Formula; Space group; System; Method; Remark; Result
OsSbSe; P21/c; N_Se; r2SCAN with HSE06 band edges; further charges may be stable; "(+/-) thermodynamic transition level above the valence band edge 0.75 eV; (+/-) thermodynamic transition level below the conduction band edge 1.04 eV"
HfO2; Pca21; Si_Hf–Ti_Hf; PBE0; Si_Hf–Ti_Hf(-4) may not be converged; (3-/4-) thermodynamic transition level above the valence band edge 5.92 eV
WMoS4; P-6m2; Mo_i; HSE06 hybrid DFT; -; "(3+/2+) thermodynamic transition level above the valence band edge 0.46 eV; (3+/2+) thermodynamic transition level below the conduction band edge 0.91 eV; (2+/+) thermodynamic transition level above the valence band edge 1.05 eV; (2+/+) thermodynamic transition level below the conduction band edge 0.31 eV"
Sr4Se3S; P4/mmm; interstitial S; DD-RSH-CAM; -; "(2+/+) thermodynamic transition level above the valence band edge 0.24 eV; (2+/+) thermodynamic transition level below the conduction band edge 3.56 eV; (+/0) thermodynamic transition level above the valence band edge 0.46 eV; (+/0) thermodynamic transition level below the conduction band edge 3.33 eV; (0/2-) thermodynamic transition level above the valence band edge 3.44 eV; (0/2-) thermodynamic transition level below the conduction band edge 0.36 eV"
Cu2CdGeSe4; Pmn21; Cd_Cu; r2SCAN with HSE06 band edges; -; "(+/0) thermodynamic transition level above the valence band edge 0.93 eV; (+/0) thermodynamic transition level below the conduction band edge 0.01 eV"
Ba4Ga2O7; P21/c; Ba vacancy, site 4e at 0.25 0.55 0.79; HSE06 hybrid DFT; -; "(2+/+) thermodynamic transition level above the valence band edge 0.35 eV; (2+/+) thermodynamic transition level below the conduction band edge 4.69 eV"
rock-salt BaTe; Fm-3m; Y_Ba; r2SCAN+rVV10 with HSE06 band edges; -; "(+/0) thermodynamic transition level above the valence band edge 2.26 eV; (+/0) thermodynamic transition level below the conduction band edge 0.04 eV"
ScAl3N4; Cm; V_Sc; HSE06 hybrid DFT; further charges may be stable; "(3+/2+) thermodynamic transition level above the valence band edge 1.36 eV; (3+/2+) thermodynamic transition level below the conduction band edge 3.67 eV; (2+/0) thermodynamic transition level above the valence band edge 1.73 eV; (2+/0) thermodynamic transition level below the conduction band edge 3.29 eV; (0/-) thermodynamic transition level above the valence band edge 2.14 eV; (0/-) thermodynamic transition level below the conduction band edge 2.88 eV"
α-Al2O3; -; Hf_Al–Si_Al; PBE0; -; "(2+/0) thermodynamic transition level above the valence band edge 5.85 eV; (0/2-) thermodynamic transition level above the valence band edge 7.76 eV"
Bi2Si2O7; C2/m; V on Bi's site; HSE06 hybrid DFT; -; "(2+/+) thermodynamic transition level above the valence band edge 0.15 eV; (2+/+) thermodynamic transition level below the conduction band edge 3.33 eV; (+/0) thermodynamic transition level above the valence band edge 1.03 eV; (+/0) thermodynamic transition level below the conduction band edge 2.45 eV; (0/-) thermodynamic transition level above the valence band edge 2.54 eV; (0/-) thermodynamic transition level below the conduction band edge 0.94 eV"
Zn2SeS; R3m; F_Se; r2SCAN with HSE06 band edges; -; "(+/-) thermodynamic transition level above the valence band edge 2.06 eV; (+/-) thermodynamic transition level below the conduction band edge 0.55 eV"
AlN; -; Ca_Al–Ca_Al; r2SCAN meta-GGA; -; "(2+/+) thermodynamic transition level above the valence band edge -0.35 eV; (+/0) thermodynamic transition level above the valence band edge 0.09 eV; (0/-) thermodynamic transition level above the valence band edge 0.60 eV; (-/2-) thermodynamic transition level above the valence band edge 1.37 eV"
CaF2; Fm-3m; Na on Ca's site next to a vacancy of Ca; HSE06 hybrid DFT; the host may rearrange around Na_Ca–v_Ca(-1); "(-/2-) thermodynamic transition level above the valence band edge 2.52 eV; (-/2-) thermodynamic transition level below the conduction band edge 6.93 eV"
ZnGaON; Pca21; C_O; r2SCAN with HSE06 band edges; -; "(+/0) thermodynamic transition level above the valence band edge 0.97 eV; (+/0) thermodynamic transition level below the conduction band edge 1.71 eV; (0/-) thermodynamic transition level above the valence band edge 1.76 eV; (0/-) thermodynamic transition level below the conduction band edge 0.91 eV; (-/2-) thermodynamic transition level above the valence band edge 2.60 eV; (-/2-) thermodynamic transition level below the conduction band edge 0.08 eV"
ZnO; -; Al_Zn–V_O; HSE06 hybrid DFT; -; "(3+/+) thermodynamic transition level above the valence band edge 1.63 eV; (3+/+) thermodynamic transition level below the conduction band edge 0.91 eV"
monoclinic ZrO2; -; C_O–Hf_Zr; HSE06 hybrid DFT; -; "(4+/3+) thermodynamic transition level above the valence band edge 2.60 eV; (4+/3+) thermodynamic transition level below the conduction band edge 2.61 eV; (3+/+) thermodynamic transition level above the valence band edge 2.94 eV; (3+/+) thermodynamic transition level below the conduction band edge 2.27 eV; (+/2-) thermodynamic transition level above the valence band edge 2.95 eV; (+/2-) thermodynamic transition level below the conduction band edge 2.25 eV"